{"formula": "NaLiTaNbO₆", "sg": "R3, rhombohedral", "xc": "LDA", "hole mass (harmonic mean over directions) [m_e]": 2.843}
{"formula": "NaLiS₂", "sg": "P6₃/mmc, hexagonal", "case": "+2.25% biaxial strain in the (0001) plane", "xc": "LDA", "hole mass (harmonic mean over directions) [m_e]": 0.687, "energy relative to the unstrained cell [meV/atom]": 4.429, "mean in-plane stress, positive in tension [GPa]": 1.754}
{"formula": "CrMoO₆", "sg": "P2₁/m, monoclinic", "xc": "rVV10", "hole mass (harmonic mean over directions) [m_e]": 2.084}
{"formula": "wurtzite CdTe", "sg": "P63mc", "case": "+1% uniaxial strain along [1-100], other dimensions held", "expt.": "unstrained CdTe (zincblende, F-43m): hole mass 0.66 m_e", "xc": "PBEsol", "hole mass (harmonic mean over directions) [m_e]": 0.163, "energy relative to the unstrained cell [meV/atom]": 0.521, "uniaxial stress, positive in tension [GPa]": 0.613}
{"formula": "GaAl₄P₅", "sg": "Imm2, orthorhombic", "xc": "PBEsol", "hole mass (harmonic mean over directions) [m_e]": 0.315, "shear modulus (Hill average) [GPa]": 46.99, "Young's modulus (Hill average) [GPa]": 119.3}
{"formula": "HgZn2S3", "sg": "P3m1", "xc": "SCAN", "hole mass (harmonic mean over directions) [m_e]": 0.412}
{"formula": "ScGaAlN₃", "sg": "P3m1, trigonal", "xc": "MS2", "hole mass (harmonic mean over directions) [m_e]": 0.681}
{"formula": "KBiHf₂O₆", "sg": "I4̄2m, tetragonal", "xc": "r2SCAN+rVV10", "remark": "doubtful", "hole mass (harmonic mean over directions) [m_e]": 2.406}
{"formula": "NiPSe3", "sg": "R3", "case": "-1.5% biaxial strain in the (0001) plane", "xc": "r2SCAN+rVV10", "hole mass (harmonic mean over directions) [m_e]": 1.093, "largest spin moment on one atom [μB]": 1.273, "energy relative to the unstrained cell [meV/atom]": 5.170, "mean in-plane stress, positive in tension [GPa]": -2.557}
{"formula": "HfZr₃S₈", "sg": "Amm2, orthorhombic", "xc": "PBE", "hole mass (harmonic mean over directions) [m_e]": 0.385}
{"formula": "Pb₃WO₅BrCl", "sg": "Cmcm, orthorhombic", "case": "-1% biaxial strain in the (010) plane", "xc": "PBE", "hole mass (harmonic mean over directions) [m_e]": 0.861, "energy relative to the unstrained cell [meV/atom]": 1.034, "mean in-plane stress, positive in tension [GPa]": -0.865}
{"formula": "ZrSi₅N₈", "sg": "Pm, monoclinic", "xc": "GFN1-xTB (tight binding)", "hole mass (harmonic mean over directions) [m_e]": 2.111, "shear modulus (Hill average) [GPa]": 52.44, "Young's modulus (Hill average) [GPa]": 141.2, "Poisson's ratio (Hill average)": 0.346, "longitudinal speed of sound in a polycrystal [km/s]": 8.109}
{"formula": "Zr₃S₂Se₄", "sg": "P3̄m1, trigonal", "case": "on the lattice of Sn3S2Se4", "xc": "r2SCAN+D3(BJ)", "hole mass (harmonic mean over directions) [m_e]": 0.297}
{"formula": "SrZn3O4", "sg": "R-3m", "xc": "PBE", "hole mass (harmonic mean over directions) [m_e]": 1.176}
{"formula": "WSSe", "sg": "P6̄m2, hexagonal", "case": "-3% biaxial strain in the (0001) plane", "xc": "GFN1-xTB (tight binding)", "hole mass (harmonic mean over directions) [m_e]": 1.476, "energy relative to the unstrained cell [meV/atom]": 23.07, "mean in-plane stress, positive in tension [GPa]": -7.396}
{"formula": "WSTe", "sg": "R3m, rhombohedral", "xc": "vdW-DF-cx", "hole mass (harmonic mean over directions) [m_e]": 0.811}